Calculated properties

Within GGA-PBEsol, Mg on an Al site at the Σ5 (310)[001] symmetric tilt grain boundary of θ-phase CuAl2 (A = 0.91 nm² per solute) (remark: not checked against measurements) is found to have a lowest segregation energy, referenced to a substitutional site in bulk CuAl2 (negative values favour segregation) of -0.38 eV.